Calculated properties

According to HSE06 on r²SCAN geometries, a Ga atom (bonded to 4 O at 1.84 to 1.97 Å) in a-In–Ga–Zn–O with cation ratio In:Ga:Zn = 2:1:2 (defect-free, quenched sample 3) (remark: such values missed their lab check; a learned potential made the glass) has a ⁷¹Ga C_Q of 28.6 MHz.
At the rev-vdW-DF2 level, SiCl(CH₃)₂(a) → SiClCH₃(a) + CH₃(a) on the copper (111) surface shows a stretched Si-C bond length in the TS geometry (bond breaking) of 2.81 Å, a magnitude of the TS imaginary frequency with the slab atoms held fixed of 70 1/cm, a net Bader charge on the adsorbate in the activated complex of -0.04 e and a ZPE correction to the forward barrier of -0.05 eV.
According to r2SCAN meta-GGA, the N-vacancy pair (N_O–V_O) in sinoite (Si₂N₂O) (charge +1) (remark: such values missed their lab check) has a ΔE_B(N 1s) relative to the perfect crystal (initial state, mean of 2 atoms 3.8 Å from the defect centre) of 1.46 eV.
At the r²SCAN+rVV10 level, the reaction Mg (adatom) + Ga (top layer) → Mg (top layer) + Ga (adatom) (an adatom's exchange into the top layer) on clean (110)-oriented GaAs surface (1.35 nm² cell) (remark: not checked against measurements) shows an activation energy of 1.17 eV and a reverse reaction barrier of 0.93 eV.
At the r²SCAN+rVV10 level, ZrO₂:(Gd,Ta) in the polar Pca2₁ phase, on 6.25% and 6.25% of cation sites respectively (stress-free, one quasi-random Zr28Gd2Ta2O64 cell) shows an average Bader charge of Gd of 2.21 e, an average Bader charge of Zr of 2.69 e, an average Bader charge of Ta of 3.03 e and an average Bader charge of O of -1.34 e.
At the transition-state theory with Eckart tunneling on ωB97M-V//ωB97X-D3(BJ) level, the gas-phase abstraction reaction of WO₂Cl₂ with CH₃ to give WO₂Cl and CH₃Cl (remark: not checked against measurements; strong spin-orbit coupling is left out) shows a log10 rate constant (cm3 molecule-1 s-1, 100 °C, high-P limit) of -22.2, a log10 rate constant (cm3 molecule-1 s-1, 200 °C, high-P limit) of -20.2, a log10 rate constant (cm3 molecule-1 s-1, 300 °C, high-P limit) of -18.8 and a log10 rate constant (cm3 molecule-1 s-1, 400 °C, high-P limit) of -17.9.
According to r²SCAN+rVV10, a surface N atom (bonded to 2 H and 2 Si; donating 2 H bonds to N; 1.4 Å below the adsorbate-free surface's top heavy atom) beside the adsorbed product of the step N-MoF5* + N2H4 → N-MoF4(NHNH2)* + HF (earlier: MoF6 binds at N-H and loses F as HF) on β-Si3N4(0001) with 6.0 NH2 and 6.0 NH per nm² (coverage 0.67 per nm²) (remark: the product may have lower forms) has a bond distance R(N–H) of 1.04 Å, a distance from N to its nearest bonded Si neighbour of 1.81 Å, a d_max(N–Si) of 1.83 Å and a shortest H···N distance as hydrogen-bond donor of 1.86 Å.
According to r2SCAN meta-GGA, an O atom (bonded to 1 Ga and 3 Zn; 3.29 Å from the defect) at interstitial H (charge -1; as a hydroxyl; nearest metals Ga at 2.2 Å, Ga at 2.3 Å, Ga at 2.6 Å, Zn at 2.7 Å and Ga at 2.8 Å) in amorphous phase of InGaZnO₄ (270 K/ps quench) (remark: not checked against measurements; a learned potential made the glass; metals trap two of the electrons, and in HSE06 such forms are almost never as stable as charge +1; includes a lasting rearrangement of the glass; without the cell's charged background, about 0.2 eV higher per unit of positive charge; with the core hole its sign may differ) has an initial-state ΔBE(O 1s) vs. the O mean in the defect-free film of 0.35 eV and an initial-state O 1s core-level binding energy shift relative to the same atom in the defect-free structure of 0.37 eV.
At the HSE06 on r²SCAN geometries level, a Ga atom (bonded to 4 O; 2.55 Å from the defect) (the higher in coupling of 2 such) at interstitial H (charge +1; as a hydroxyl; nearest metals Ga at 2.5 Å, Ga at 2.5 Å, In at 2.6 Å, Ga at 2.9 Å and Ga at 3.3 Å) in a-In–Ga–Zn–O with cation ratio In:Ga:Zn = 1:2:1 (remark: such values missed their lab check; a learned potential made the glass) shows a ⁷¹Ga C_Q of 22.7 MHz.
According to HSE06 at r²SCAN's lattice, Sn on Ga's site next to interstitial H in beta-Ga2O3 [C2/m] (charge 0, at a 6-fold site of Ga, Cs symmetry, local vibrational mode: the highest of 3, an asymmetric Ga-H-Ga stretch) has a harmonic frequency of 1645 1/cm.
According to DFT-LDA, rutile-phase TiO₂ containing 1 Mg in place of Ti and 1 vacant O site per 8 formula units (lowest arrangement found, (001) film at +2% biaxial strain, space group Cm, the ideal rutile cell's axes a ≤ b) (remark: not checked against measurements; functionals disagree on whether it's polar; undoped rutile TiO2 comes out much too soft; includes local shifts around the defects) has an average polar displacement of Ti along a of 0.003 Å, an average polar shift of Ti in the b direction of 0.003 Å, a mean polar off-centring of titanium along the c axis of 0.091 Å and an ionic dipole moment per unit volume from formal charges of 14.8 μC cm⁻².
According to rev-vdW-DF2, one Al atom filling a single Ti vacancy 5.1 Å beneath the Si/Ti-terminated (0001) facet of Ti₅Si₃ (remark: this method missed its lab check on pure metals; run without spin, though it may be magnetic) has a formation energy of substitutional Al on the Ti site (referenced to the elemental solids) of 1.24 eV.
At the PBE0-D3(BJ)/SMD//B3LYP-D4 level, the aqueous reaction H2O2 + Nb(O)(OH)2(NHNb(O)(OH)2) → Nb(O)(OH)2(NH2) + Nb(O)(OH)2(OOH) (undissociated molecules at 1 mol/L in pure water, no explicit solvent) (remark: checked against only a few measurements) shows a Δ_rG(25 °C) of -46.6 kJ mol⁻¹.
According to DD-PBE0 on HSE06 geometries, the vacancy-H pair (V_O–Hᵢ) in HfSiO₄ [I4₁/amd, #141] (charge 0, spin 1/2, about Cs symmetry, nucleus: Si with 4 O at 1.62 Å, 7.27 Å from the atom with the most spin) (remark: this charge is never the stable one; the isotropic part lacks core polarization) has a ²⁹Si isotropic hf coupling (A_xx + A_yy + A_zz)/3 of -14.2 MHz and an anisotropic ²⁹Si hyperfine constant b (A∥ = a + 2b) of -0.75 MHz.
According to transition-state theory on r²SCAN+rVV10, the reaction Hacac → C5H7O2* + H* (by C-H scission; Hacac = acetylacetone (enol)) on bare molybdenum(110) (1.12 nm² cell, gas at 10 Pa) (remark: this method missed its lab check on sticking probabilities) has a log10(r_net / s⁻¹) per site at 150 °C, competing reactions neglected of 4.4, a log10(r_net / s⁻¹) per site at 250 °C, competing reactions neglected of 4.4, a log10(r_net / s⁻¹) per site at 350 °C, competing reactions neglected of 4.3 and a log10(r_net / s⁻¹) per site at 450 °C, competing reactions neglected of 4.3.
At the r²SCAN ΔSCF on r²SCAN+rVV10 geometries level, a surface O atom (bonded to Si, and to Al of the adsorbate; 0.4 Å below the adsorbate-free surface's top heavy atom) beside reacted AlMe3 (split into C2H6Al (on F and O) and CH3 (on Si)) on a-SiO₂ (4.1 F/nm²) (coverage 0.69 per nm²) (remark: its lab check passed, but had no case like this; one small patch, and a learned potential made the glass; the surface is metastable, as it has a lower form; other products may be lower) shows a binding energy E_b of the oxygen 1s level with respect to the vacuum level of the surface without adsorbates (calibrated to one measured line) of 537.64 eV, a ΔBE(O 1s) vs. the substrate peak of -1.16 eV, an O 1s BE shift from the substrate line (initial-state part only) of -1.21 eV and a final-state relaxation term in BE(O 1s) − BE(substrate O 1s) of 0.05 eV.